* CsSeO3F [P21/c]: r2SCAN electron effective mass 0.74 m0
* Mg6PdIn2 [P-62m]: r2SCAN interband part of Im ε(ω) at a photon energy of 3 eV 7.8, interband part of Im ε(ω) at a photon energy of 5 eV 2.2